Co4NiCu3 [R-3m]; DFT-r2SCAN; density of states within about 0.4 eV of the Fermi energy 0.800 states/eV per atom; spin polarisation of the electronic states near the Fermi level -66.11 %; highest spin moment of any atom 1.921 μB
WMoSi$_2$ [P4mm]; SG4; density of states within about 0.4 eV of the Fermi energy 0.325 states/eV per atom
D022 NbPd$_3$, substitutional Cd impurity at the Nb site ($\mathrm{Cd_{Nb}}$), 11.1% Cd substitution; DFT-PBEsol; density of states within about 0.4 eV of the Fermi energy 0.515 states/eV per atom
BaAuAl$_6$ [P4/mmm], substitutional Sn impurity at the Al site ($\mathrm{Sn_{Al}}$) (5-fold site), 1 in every 24 substituted; DFT-r2SCAN; density of states within about 0.4 eV of the Fermi energy 0.246 states/eV per atom
Mg6RhAg [I4/mmm], neutral Rh-on-Mg antisite (13-fold site), 72-atom cell; r²SCAN+D3(BJ); density of states within about 0.4 eV of the Fermi energy 0.357 states/eV per atom
TaRuCoZn [F$\bar{4}$3m]; r²SCAN+rVV10; density of states within about 0.4 eV of the Fermi energy 0.217 states/eV per atom
Sc$_3$Zr [Pmmn]; OFR2; density of states within about 0.4 eV of the Fermi energy 1.510 states/eV per atom
Ba$_3$Sc$_2$TaO$_9$ [P$\bar{3}$m1], neutral Ba vacancy ($\mathrm{V_{Ba}}$) (site 2 of 2), supercell of 30 atoms; MS-PBEl; density of states within about 0.4 eV of the Fermi energy 0.717 states/eV per atom